Simulation summary

Crystal  System  Method  Remark  Result
Pca2_1 Hf0.5Zr0.5O2 (010) slab in vacuum (6 cation layers)  polar axis c, Hf and Zr in alternate planes, with 1 HF taken up on each face per 27 Å² cell  r2SCAN+rVV10  not checked against measurements; the bare film is only metastable  [E(slab + n HF) − E(bare slab) − n E(HF)]/n -2.505 eV
a free-standing (100) film of 6 cation layers cut from polar orthorhombic (Pca21) HfO2  polar axis c, with 2 HF taken up on each face per 25 Å² cell  r2SCAN+rVV10  not checked against measurements; the bare film is only metastable  [E(slab + n HF) − E(bare slab) − n E(HF)]/n -2.233 eV
Pca2_1 ZrO2 (011) slab in vacuum (8 cation layers)  polar axis c, with 1 × (O²⁻ added on the positive face and O²⁻ taken off on the negative face) per 38 Å² cell  one-shot HSE06 on r2SCAN+rVV10 orbitals and geometries  not checked against measurements; includes the effect of the field from its faces' net charge; the bare film is only metastable; it may have no barrier to the lower form; only metastable  energy change ΔE on adding charges to the faces of the bare film, per pair (negative if exothermic) 0.212 eV